When a neutral silicon-on-germanium antisite defect (Si_Ge) (next to 2 Si, 5 Ti and 2 Zr) in monoclinic ZrTiSiGe [Pm] (32-atom supercell, elemental reference states) is calculated with PBEsol, the defect formation energy is -0.33 eV.